According to r2SCAN on r2SCAN+rVV10 geometries, a clean (110)-oriented GaAs surface has a surface-normal component of the clamped-ion dielectric tensor at the center of a thin slab of 12.3.
At the r2SCAN on r2SCAN+rVV10 geometries level, bare Si(111), with adatoms and rest atoms (2×2) (remark: the real surface's full reconstruction is left out) shows a surface-normal component of the clamped-ion dielectric tensor at the center of a thin slab of 15.2.